When randomly distributed Ni_Si substitutional defects in Ni3Si (nickel silicide) (space group Pm-3m, no. 221) (defect concentration 23% on the Si sublattice, 5.8 per 100 sites overall, FM starting configuration) is calculated with PBEsol, the shortest Si–Si distance is 3.44 angstrom, the minimum Si–Ni nearest-neighbor distance is 2.40 angstrom and the shortest Ni–Ni distance is 2.42 angstrom. We ran PBEsol on Ti60Si15O25 in the amorphous state (structure obtained by quenching the liquid) (remark: a learned potential made the glass) and found that its minimum Si–Si interatomic distance is 2.33 angstrom, its d_min(Si–O) is 2.66 angstrom, its d_min(Si–Ti) is 2.40 angstrom, its minimum O–O interatomic distance is 2.35 angstrom, its d_min(O–Ti) is 1.87 angstrom and its minimum Ti–Ti interatomic distance is 2.50 angstrom. When Ti60Si15N25 in the amorphous state (structure obtained by quenching the liquid) is calculated with PBEsol (remark: a learned potential made the glass), the minimum Si–Si interatomic distance is 2.37 angstrom, the d_min(Si–N) is 2.47 angstrom, the d_min(Si–Ti) is 2.39 angstrom, the minimum N–N interatomic distance is 2.43 angstrom, the d_min(N–Ti) is 1.92 angstrom and the minimum Ti–Ti interatomic distance is 2.44 angstrom.